ordered ZrS0.5SeTe0.5 (Cm, #8), -1% [010] uniaxial strain
functional: r2SCAN+D3(BJ)
V/N: 26.5 Å3/atom